Calculated properties

When a (010)-oriented film of FeCo5 (film thickness ~10 Å) is calculated with vdW-DF2, the electronic DOS in a window of about ±0.2 eV centered on the Fermi energy is 1.123 states/eV per atom, the spin polarisation near the Fermi level is -70.80 % and the maximum local spin moment is 2.541 μB.
When neutral antisite Au on the Zr sublattice in Zr3RhNiAuZn3 (P3, trigonal) (supercell of 27 atoms) is calculated with hybrid DFT (HSE06), the electronic DOS in a window of about ±0.4 eV centered on the Fermi energy is 0.499 states/eV per atom.
When ZrTiNi4Te6 (Pm, monoclinic) is calculated with r2SCAN+D3(BJ), the enthalpy of formation is -0.6 eV per atom.
We ran hybrid DFT (HSE06) on the (1 0 0) surface plane of Ni3Sb (I4/mmm, tetragonal) (film thickness 7.3 Å) and found that its calculated VBM–CBM gap is 0.0 eV.